Calculated properties

When W3MoS4Se4 (Pm) (uniaxial [010] strain of +1.5%, laterally clamped) is calculated with DFT (LDA), the hole mass (harmonic mean over directions) is 0.759 m_e.

We ran DFT-PBE on TaNb6N7 (P-6m2) ((0001) in-plane biaxial strain of +1.2%) and found that its strain normal to the (0001) plane is -0.394 %.

We ran PET-MAD-S 1.6 (machine-learned potential) on Rb2NaSbCl6 (Fm-3m) and found that its volume is 30.4 Å³/atom.

When AlCu (Pm-3m) is calculated with DFT-PBEsol, the density of states within about 0.2 eV of the Fermi level is 0.317 states/eV per atom and the mean Fermi velocity is 8.902 10⁵ m/s.